Computed values

1. Sc4AsSe3 (Cmmm), +1.5% uniaxial strain along [010]: SevenNet-l3i5 (machine-learned potential) strain energy per atom 1.789 meV atom⁻¹, σ (uniaxial, tension positive) 1.820 GPa
2. rock salt YN, -0.5% biaxial strain in the (111) plane: MACE-MPA-0+D3(BJ) (machine-learned potential) strain energy per atom 0.856 meV atom⁻¹, mean in-plane stress (negative in compression) -1.924 GPa
3. FePtNi14 (Amm2), -0.75% biaxial strain in the (100) plane: MACE-MPA-0 (machine-learned potential) strain energy per atom 1.809 meV atom⁻¹, mean in-plane stress (negative in compression) -3.481 GPa
4. MnFe3Si4 (R3), -1.6% biaxial strain in the (0001) plane: MACE-MPA-0 (machine-learned potential) strain energy per atom 6.651 meV atom⁻¹, mean in-plane stress (negative in compression) -6.223 GPa